Computed values

formula, symmetry, case, theory, remark, computed widest band gap in the vicinity of the Fermi level [eV], computed energy gap between occupied and unoccupied states [eV]
monoclinic Cs2PuO2Cl4 (dicesium plutonyl tetrachloride), No. 12, "N_O defect, 12.5% N-doped", hybrid DFT (HSE06), doubtful, 2.562, 2.562